Calculated properties

1. bare (010) face of beta-Ga2O3, surface Ga atom (bonded to 3 O, and to O of the adsorbate; 0.1 Å below the adsorbate-free surface's top heavy atom) beside intact adsorbed iPrOH, adsorbed at an areal density of 0.73/nm²: r²SCAN+rVV10 (remark: the surface is metastable, as it has a lower form) Ga-O bond length (min) 1.77 Å, longest Ga-O bond distance 1.87 Å, d(Ga–O_ads) 1.94 Å